With PBE, we obtain for Cr3MoFeCoB4 [Pm] a heat of formation of -0.39 eV per atom.
With PBE, we obtain for ordered Hf0.25Ti0.75O2 [P3m1, No. 156] a heat of formation of -3.07 eV per atom.
Calculations on an atomically thin sheet of AlNbN2Br2 [Pm, No. 6] (1 ML) with PET-OMAD-S+D3(BJ) (machine-learned potential) yield a heat of formation of -0.90 eV per atom.
Calculations on LaB6 (lanthanum hexaboride) [Pm-3m, No. 221] with PBE (remark: doubtful: it includes the strain energy of another functional's geometry) yield a heat of formation of -0.56 eV per atom. In experiments on it, the formation enthalpy is -400 kJ/mol (cubic hexaboride).
With PET-OMAD-S (machine-learned potential), we obtain for ordered ZnS0.5Se0.5 [Cm, No. 8] a heat of formation of -0.74 eV per atom.
Calculations on pyrite platinum diphosphide with RPBE (remark: doubtful: it includes the strain energy of another functional's geometry) yield a heat of formation of -0.64 eV per atom.
Calculations on WS2 [P63/mmc] with rev-vdW-DF2 (remark: doubtful: it includes the strain energy of another functional's geometry) yield a heat of formation of -1.01 eV per atom. In the lab, it shows a formation enthalpy of -62 kcal/mol (298 K).
Calculations on Na2BaCdSb2 [Pmc21, No. 26] with SevenNet-l3i5 (machine-learned potential) yield a heat of formation of -0.64 eV per atom.